Calculated properties

formula & functional & remark & segregation energy from the same defect in bulk WSi2 (negative if bound) [eV] \\
\hline
diffusion of the interstitial F along the (114)[1-10] symmetric tilt grain boundary in C11b WSi2 & r2SCAN & not checked against measurements; some host atoms leave their sites in the lowest form & -3.49 \\